| crystal | space group | method | electrons per atom (filled shells, Ba 5p) | band centre from the Fermi level (filled shells, Ba 5p) [eV] | electrons per atom (filled shells, Ga 4s) | band centre from the Fermi level (filled shells, Ga 4s) [eV] | electrons per atom (filled shells, Ga 4p) | band centre from the Fermi level (filled shells, Ga 4p) [eV] |
|---|---|---|---|---|---|---|---|---|
| BaGa | No. 62 | DFT-r2SCAN | 5.9 | -14.13 | 1.3 | -5.90 | 2.8 | -1.68 |